First-principles data

Calculations on the H-Se pair (H_i–Se_Si) in diamond cubic Si in Fd-3m (charge 0, spin 1/2, about C3v symmetry, nucleus: Si with 4 Si at 2.36 Å, 5.86 Å from the atom with the most spin, mean of 6 alike) with DD-PBE0 on HSE06 geometries (remark: the cell is far too small for this state; the isotropic part lacks core polarization) yield a ²⁹Si a_iso of -15.1 MHz and a ²⁹Si dipolar hyperfine coupling T (A∥ = a_iso + 2T) of -0.52 MHz.
With r2SCAN on HSE06 geometries, we obtain for O on C's site next to Ti on Si's site in 4H-SiC in P63mc (4H polytype, charge -1, spin 1/2, on the hexagonal site of C and the quasi-cubic site of Si, about Cs symmetry, nucleus: Si with 4 C at 1.84 to 1.91 Å, 3.34 Å from the atom with the most spin, mean of 2 alike) (remark: the isotropic part lacks core polarization) a ²⁹Si a_iso of -16.1 MHz and a ²⁹Si dipolar hyperfine coupling T (A∥ = a_iso + 2T) of -0.54 MHz.